ωB97M-V//ωB97X-D3(BJ) gives the gas-phase dissociative ionization e⁻ + BH3(NMe3) → BH3 + NMe3⁺ + 2 e⁻ (remark: not checked against measurements) a thermochemical threshold energy at 0 K of 9.25 eV.